r2SCAN meta-GGA run on Ga₂Al₅N₇ (space group Imm2) finished: cell parameter a = 3.117 angstrom, b-axis lattice constant = 21.82 angstrom, c lattice constant = 4.401 angstrom